Computed values

monoclinic InAlO₃ (Cc) was studied in DFT-PBEsol, where its bulk modulus equals 89 GPa.
Within HSE06@PBE, a (0001) slab of LiNbO₃ (about 9 Å thick, with potassium in place of the outermost lithium) is found to have an electron affinity of 0.43 eV.
Within DFT-PBEsol, a fluorine-for-oxygen substitution in cubic Cu₂O (Pn3̄m) (1 out of 8) is found to have a lattice constant a of 4.274 Å, a mean distance from the doped site to its 4 nearest neighbours of 1.997 Å and a change in volume per atom of 3.012 %.
Within PET-OMat-S+D3(BJ) (machine-learned potential), ScSbSeTe2 (R3m) is found to have an elastic constant C44 of 19.00 GPa and a Poisson's ratio (Hill average) of 0.258.
Within PET-OMat-S (machine-learned potential), monoclinic Fe₃Ni₅ (P2/m) is found to have a bulk modulus of 250 GPa.
Within SevenNet-0 (machine-learned potential), tetragonal ZrGeO₄ (I4̄m2) is found to have a formation energy of -2.39 eV per atom.
Within DFT-PBE, the (100) facet of orthorhombic MoCoSi (Pnma) (12.1 Å thin film) is found to have a surface energy of 3.09 J/m².
A two-dimensional crystal of rhombohedral AsSbI₆ (R3) (2-layer slab) was studied in PBEsol+D3(BJ), where its hole mass (harmonic mean over directions) equals 1.169 m_e.
A neutral zirconium antisite on the barium site in tetragonal ordered BaZr₀.₅Hf₀.₅O₃ (P4/mmm) (30-atom supercell) was studied in revPBE (remark: doubtful: the moment doesn't fit the electron count, so bands are partly filled on this k-mesh), where its net spin moment of the cell equals 1.842 μB and its largest spin moment on one atom equals 1.018 μB.
Within DFT (r2SCAN), the (110) facet of tetragonal Ca₃CdO₄ (P4/mmm) (7.1 Å thin film) is found to have a computed band gap of 2.37 eV.
tetragonal ordered Si₀.₅Ge₀.₅O₂ (I4₁md) was studied in HSE06@PBE, where its computed band gap equals 5.31 eV.
Within HSE06@PBE, a (110) slab of HgTe (about 12 Å thick, with selenium in place of the outermost tellurium) is found to have a computed smallest direct gap of 0.717 eV.
An iron-for-gallium substitution (next to 3 As and 1 P) in trigonal Ga₆P₃As₂Sb (P3m1) (doped with 5.56% iron) was studied in DFT-PBE (remark: doubtful: the moment doesn't fit the electron count, so bands are partly filled on this k-mesh), where its net spin moment of the cell equals 4.113 μB and its largest spin moment on one atom equals 3.062 μB.
monoclinic Fe₆Co₄NiPt (C2/m) was studied in DFT-PBEsol, where its formation energy equals 0.01 eV per atom.
The (100) facet of tetragonal BiVO₄ (P4/nbm) (5.6 Å thin film) was studied in DFT-PBE, where its electron affinity equals 5.18 eV.
Within DFT-PBEsol, a neutral tin antisite on the germanium site (4-fold site) in monoclinic ordered Sn₀.₅Ge₂Si₀.₅N₄ (C2/m) (28-atom supercell) is found to have a computed widest gap near the Fermi level of 1.557 eV and a computed gap between filled and empty levels of 1.557 eV.
Within PW91, the (100) facet of tetragonal In₃P₂Sb (I4̄m2) (6.5 Å thin film) is found to have an electron affinity of 4.60 eV.
A nickel-for-iron substitution in gamma-NaFeO₂ (1 out of 8) was studied in BLYP (remark: doubtful: it includes the strain energy of another functional's geometry), where its substitution energy equals 2.15 eV.
Within DFT (r2SCAN), the (101̄0) facet of rhombohedral PbCdTe₂ (R3̄m) (6.5 Å thin film) is found to have a computed smallest direct gap of 0.902 eV.
The (100) facet of orthorhombic ordered Ga₀.₂Al₀.₈Sb (Imm2) (8.7 Å thin film) was studied in PBE+D3(BJ), where its electron affinity equals 3.85 eV.
The (100) facet of monoclinic NiAg₂Cu₃ (C2/m) (11.9 Å thin film) was studied in EAM (force field), where its surface energy equals 1.24 J/m².
The (110) surface of ScGaAlN3 (I4mm) (6.5 Å film) was studied in DFT (LDA) (remark: doubtful: it includes the strain energy of another functional's geometry), where its surface energy equals 1.25 J/m².
A two-dimensional crystal of rhombohedral WSSe (R3m) (3-layer slab) was studied in PBE+D3(BJ) (remark: doubtful), where its ionization energy equals 5.62 eV.
A vanadium-for-chromium substitution in orthorhombic CrMnSb₂ (Pnnm) (doped with 25% vanadium) was studied in DFT (r2SCAN), where its density of states within about 0.4 eV of the Fermi level equals 0.405 states/eV per atom, its net spin moment of the cell equals 24.36 μB and its largest spin moment on one atom equals 3.577 μB.